DFT results

compound; system; functional; remark; newly formed H-O bond length in the product [Å]; newly formed N-Si bond length in the product [Å]
a-SiO2 substrate with 4.1 Si-CH3 sites per square nanometre; reaction aniline → NHPh* + H* (by N-H scission, opening one of the surface's Si-O bonds), 1.45 nm² cell; r2SCAN+rVV10; "may include the release of crowding strain; one patch of a glass that a learned potential made; the slab may have a lower form"; 0.97; 1.70